First-principles data

r2SCAN-D4//ωB97X-D3(BJ) run on gas-phase dipolar dissociation e⁻ + Sc(tBu)Cl2 → ScCl2⁻ + tBu⁺ + e⁻ (remark: not checked against measurements) finished: thermodynamic energy threshold E_thr at 0 K = 7.87 eV
B2GP-PLYP-D3(BJ)//ωB97X-D3(BJ) run on gas-phase ion-pair formation e⁻ + SiF3(SMe) → SiF3⁻ + SMe⁺ (rearranged) + e⁻ (remark: not checked against measurements) finished: thermodynamic energy threshold E_thr at 0 K = 9.53 eV
r2SCAN-D4//ωB97X-D3(BJ) run on gas-phase dissociative ionization e⁻ + Zr(NMe2)(OH)2 → Zr(OH)2 + NMe2⁺ (rearranged) + 2 e⁻ (remark: not checked against measurements; a ground state's spin is unsure) finished: thermodynamic energy threshold E_thr at 0 K = 9.86 eV
ωB97M-V//ωB97X-D3(BJ) run on gas-phase ion-pair formation e⁻ + NbCl5·C5H5N → [NbCl4·C5H5N]⁺ + Cl⁻ + e⁻, py: pyridine (remark: not checked against measurements) finished: thermodynamic energy threshold E_thr at 0 K = 6.45 eV
B2GP-PLYP-D3(BJ)//ωB97X-D3(BJ) run on the gas-phase dissociative electron attachment e⁻ + BCl2(iPr-amd) → BCl2 + iPr-amd⁻, iPr-amd: N,N'-diisopropylacetamidinato (remark: not checked against measurements) finished: thermodynamic energy threshold E_thr at 0 K = 3.49 eV
B2GP-PLYP-D3(BJ)//ωB97X-D3(BJ) run on gas-phase ion-pair formation e⁻ + As(OH)(OiPr)2 → As(OiPr)2⁺ + OH⁻ + e⁻ (remark: not checked against measurements) finished: thermodynamic energy threshold E_thr at 0 K = 8.62 eV
CCSD(T)//ωB97X-D3(BJ) run on gas-phase ion-pair formation e⁻ + Si(CH2SiMe3)F3 → Si(CH2SiMe3)F2⁺ (rearranged) + F⁻ + e⁻ (remark: not checked against measurements) finished: thermodynamic energy threshold E_thr at 0 K = 9.34 eV
CCSD(T)//ωB97X-D3(BJ) run on gas-phase electron-impact dissociative ionization HfCl3(O2CH) + e⁻ → O2CH⁺ (rearranged) + HfCl3 + 2e⁻ (remark: not checked against measurements) finished: thermodynamic energy threshold E_thr at 0 K = 13.21 eV
ωB97M-V//ωB97X-D3(BJ) run on reaction NbCl5(C2H4)(g) + e⁻ → NbCl4(C2H4)⁺(g) + Cl⁻(g) + e⁻ (remark: not checked against measurements) finished: thermodynamic energy threshold E_thr at 0 K = 6.87 eV
ωB97M-V//ωB97X-D3(BJ) run on gas-phase dissociative electron attachment e⁻ + W(CO)5(NMe3) → W(CO)5⁻ + NMe3 (remark: not checked against measurements) finished: thermodynamic energy threshold E_thr at 0 K = -0.53 eV
r2SCAN-D4//ωB97X-D3(BJ) run on the gas-phase dissociative ionization e⁻ + MoO2(NH2)(iPr-amd) → MoO2(iPr-amd)⁺ + NH2 + 2 e⁻, iPr-amd: N,N'-diisopropylacetamidinato (remark: not checked against measurements) finished: thermodynamic energy threshold E_thr at 0 K = 9.70 eV
PBE0-D3(BJ)//ωB97X-D3(BJ) run on the gas-phase dissociative electron attachment e⁻ + CoEt(CO)4 → CoEt(CO)3⁻ (rearranged) + CO (remark: not checked against measurements; the double hybrid and the other functionals disagree) finished: thermodynamic energy threshold E_thr at 0 K = -0.35 eV